Compound	Symmetry	Functional	Result
K2Ba3Nb2Re2O13	C2/m	HSE	calculated smallest valence-to-conduction band separation at the same k-point 1.77 eV
Cu4PdO5	Cccm	HSE	calculated smallest valence-to-conduction band separation at the same k-point 3.26 eV; ρ_calc 6.57 g/cm^3; decomposition energy ΔE_d (compound minus competing phases) -4 meV per atom
Sc3Zr3Si2P4S24Cl	P1	HSE	calculated smallest valence-to-conduction band separation at the same k-point 2.51 eV
Y2Mn2O5	C2/m	r²SCAN+U	calculated smallest valence-to-conduction band separation at the same k-point 2.47 eV